| Formula | Space group | Case | Theory | Remark | Result |
|---|---|---|---|---|---|
| Rh5Al3 | #65 | under biaxial strain of +2% in the (010) plane | HSE06 | - | atomic volume 13.7 Å³/atom |
| Ge3SeTe2 | #59 | under biaxial strain of +1% in the (100) plane | r²SCAN | - | E_strain 0.608 meV per atom; mean in-plane normal stress in the tension-positive convention 0.514 GPa |
| In2Al2NSb3 | Pmm2 | - | PET-OMat-S (machine-learned potential) | - | bulk modulus B0 49 GPa |
| Y4Al5Zn | Amm2 | -0.5% uniaxial strain along [100] | PBEsol | - | calculated bandgap energy 0.00 eV |
| SnV2S5Te | #156 | under biaxial strain of +0.5% in the (0001) plane | PBEsol+DMFT | - | calculated bandgap energy 0.00 eV |
| ZnIn2GeO6 | #146 | - | GW (G0W0@r2SCAN) | - | calculated direct gap Eg,dir 3.483 eV |
| K2SnF6 | #225 | - | r²SCAN | - | conduction-band effective mass 0.70 m₀ |
| Sr2SnO4 | #138 | under uniaxial strain of -1% in the [001] direction | PET-OMAD-S+D3(BJ) (machine-learned potential) | - | E_strain 0.717 meV per atom; uniaxial normal stress (compression negative) -1.554 GPa |
| HfW2Se8 | P-3m1 | - | rev-vdW-DF2 | - | softest optical mode frequency at q = 0 (negative if unstable) -27.00 1/cm |
| LiZr2Mo | #123 | - | r²SCAN | - | density of states within about 0.2 eV of the Fermi energy 1.046 states/eV per atom; average band velocity magnitude at EF 2.996 10⁵ m/s |
| FeIrPdGa | F-43m | - | PBEsol | without LO-TO splitting | maximum zone-center phonon frequency (no LO-TO splitting) 210 1/cm |
| CrCo3S4 | #215 | under biaxial strain of -1% in the (001) plane | PET-OMat-S (machine-learned potential) | - | atomic volume 16.7 Å³/atom |